DFT results

YHf5N6 (space group C2/m), (010) surface, 14.5 Å film
functional: vdW-DF-cx
remark: doubtful: it includes the strain energy of another functional's geometry
γ_surf: 3.53 J m⁻²

tetragonal Sr2Ti2As2OF2 (space group I4/mmm)
functional: MS0
D(E) averaged from about 0.2 eV below to about 0.2 eV above E_F: 0.372 states/eV per atom

trigonal NiCu5(10-10) (space group P-3m1), film 6.5 angstroms in thickness
functional: DFT-r2SCAN
D(E) averaged from about 0.2 eV below to about 0.2 eV above E_F: 0.454 states/eV per atom
DOS spin polarization near E_F: -23.50 %
largest on-site spin moment: 0.616 μ_B

monoclinic ordered KTe0.5Se1.5 (space group P2_1/c), As_{Se} (site 3 of 3), 1/12 substitution
functional: DFT-HSE06
calculated largest eigenvalue gap in the neighborhood of the Fermi level: 0.592 eV
calculated energy gap between occupied and unoccupied states: 0.000 eV

monoclinic Ca2FeIrO6 (space group C2/m)
functional: DFT-r2SCAN
remark: not the ground state
D(E) averaged from about 0.4 eV below to about 0.4 eV above E_F: 0.271 states/eV per atom
DOS spin polarization near E_F: -61.57 %
largest on-site spin moment: 3.951 μ_B

tetragonal ordered MgS0.2Te0.8 (space group I-4m2)
functional: DFT-HSE06
cell volume per atom: 31.1 Å3/atom

rhombohedral perovskite KNbO3, Li_{Nb}, 1/7 substitution
functional: r²SCAN+rVV10
calculated largest eigenvalue gap in the neighborhood of the Fermi level: 3.082 eV
calculated energy gap between occupied and unoccupied states: 0.000 eV

V4Fe5Ga (space group P4/mmm), (110) surface, 6.0 Å film
functional: MS-PBEl
remark: doubtful
magnetic moment: 0.16 μ_B/atom

Cs2Se, (010)-cut slab, thickness of about 10 Å, with substitution of the outermost Cs by Tl
functional: DFT-PBEsol
VBM depth below vacuum: 4.32 eV

Hg4Zn3Cd3S6Te4 (space group Cm)
functional: DFT-r2SCAN
ΔE_f: -0.48 eV per atom

cubic TaW(3 1 1) (space group Fd-3m), film 3.9 angstroms in thickness
functional: HISS
D(E) averaged from about 0.2 eV below to about 0.2 eV above E_F: 0.862 states/eV per atom

orthorhombic CdSnPSb (space group I2_12_12_1), Fe_{Sn}, 1/8 substitution
functional: PET-OMat-S (machine-learned potential)
substitution energy E_sub: 1.08 eV

triclinic Mg2Pb2Se3Te (space group P1)
functional: DFT-HSE06
calculated minimum direct band gap: 1.966 eV

hexagonal Ba4Mg2RhCu (space group P-6m2)
functional: DFT-HSE06
D(E) averaged from about 0.4 eV below to about 0.4 eV above E_F: 0.702 states/eV per atom

cubic CaTiF6 (space group Fm-3m), O_{F}, 1/24 substitution
functional: DFT-PBEsol
substitution energy E_sub: 4.11 eV

cubic YAg5 (space group F-43m), neutral Y_{Ag} (6-fold site), 24-atom supercell
functional: HISS
D(E) averaged from about 0.4 eV below to about 0.4 eV above E_F: 0.365 states/eV per atom

monoclinic Ta5Mo2(0 0 1) (space group C2/m), film 14.3 angstroms in thickness
functional: DFT-r2SCAN
γ_surf: 3.11 J m⁻²

CaZnIn5 (space group P4/mmm), Pb substituting for In (12-fold site), 1 in 20
functional: SG4
D(E) averaged from about 0.4 eV below to about 0.4 eV above E_F: 0.414 states/eV per atom

Pb3SnSe4, (110)-cut slab, film thickness ~12 Å, {100}-oriented with respect to the parent cubic axes
functional: HISS
conduction band minimum below the vacuum level: 3.24 eV

monoclinic SbGaTe3 (space group P2_1/m)
functional: rVV10
cell volume per atom: 34.3 Å3/atom

monoclinic Sr2WAgO6 (space group C2/m)
functional: r²SCAN-L
D(E) averaged from about 0.4 eV below to about 0.4 eV above E_F: 0.230 states/eV per atom

VPtB (space group Cmcm), (001) surface, 7.3 Å film
functional: mBEEF
remark: doubtful: it includes the strain energy of another functional's geometry
γ_surf: 2.92 J m⁻²

tetragonal Si7C(1 0 0) (space group I-42m), film 12.9 angstroms in thickness
functional: DFT-HSE06
calculated bandgap energy: 0.41 eV

monoclinic Na5NpO6 (space group C2/m), neutral Np_{Na} (site 2 of 3), 36-atom supercell
functional: HLE17
M_tot per cell: 6.001 μ_B
largest on-site spin moment: 2.858 μ_B

trigonal CdZn7S7Se (space group P3m1), Sb_{Se}, 1/4 substitution
functional: DFT-PBEsol
remark: doubtful: the moment doesn't fit the electron count, so bands are partly filled on this k-mesh
M_tot per cell: 0.556 μ_B
largest on-site spin moment: 0.135 μ_B

tetragonal Ni2AuCu (space group I-4m2)
functional: DFT-PBEsol
D(E) averaged from about 0.2 eV below to about 0.2 eV above E_F: 1.298 states/eV per atom
average electron speed at the Fermi level: 2.097 10⁵ m/s
DOS spin polarization near E_F: -57.90 %
isotropic shear modulus μ (Hill approximation): 61.15 GPa
Young's modulus (Voigt–Reuss–Hill average): 166.3 GPa
elastic stiffness c11: 237.6 GPa

orthorhombic WMoSe2Te2 (space group Pmm2), neutral Se_{Te} (next to 3 W), 24-atom supercell, elemental reference states
functional: optB88-vdW
E_form: -0.79 eV

monoclinic SnMoSe4 (space group Cm)
functional: PBEsol+DMFT
largest long-lived d-shell local moment in the paramagnetic state: 0.160 μ_B
largest equal-time local magnetic moment of any d shell: 1.802 μ_B
quasiparticle mass enhancement factor m*/m_b: 1.087

CaScZnGa, (110)-cut slab, ca. 7 Å thick
functional: DFT-HSE06
D(E) averaged from about 0.2 eV below to about 0.2 eV above E_F: 0.454 states/eV per atom

MnCr2TeO8 (space group Cmmm), neutral O vacancy (next to 2 Cr and 1 Te), 24-atom cell
functional: DFT-HSE06
remark: not the ground state
D(E) averaged from about 0.4 eV below to about 0.4 eV above E_F: 0.002 states/eV per atom
M_tot per cell: 18 μ_B
largest on-site spin moment: 2.832 μ_B

orthorhombic La2RhCo3As4 (space group C222), Si_{As} (site 1 of 3), 1/12 substitution
functional: DFT-r2SCAN
D(E) averaged from about 0.4 eV below to about 0.4 eV above E_F: 0.569 states/eV per atom
DOS spin polarization near E_F: -1.09 %
M_tot per cell: 3.791 μ_B
largest on-site spin moment: 1.394 μ_B

monoclinic V7Mo2(1 0 0) (space group C2/m), film 9.0 angstroms in thickness
functional: r²SCAN+D3(BJ)-ATM
calculated bandgap energy: 0.00 eV